Calculated properties

HfZrO4 (Pc), W on Hf's site, polar orthorhombic phase, Hf and Zr in alternate (001) planes, charge -1, spin 3/2, about C1 symmetry, nucleus: W with 6 O at 2.06 to 2.21 Å, part of the defect and with the most spin
functional: DD-PBE0 on HSE06 geometries
remark: transition-metal guests' couplings missed their lab check; much of the isotropic part may be the PAW potential's error; the PAW potential made test molecules' isotropic parts too large; the orbital term is left out, and may be large; the isotropic part lacks core polarization
isotropic hyperfine parameter a for ¹⁸³W: -158 MHz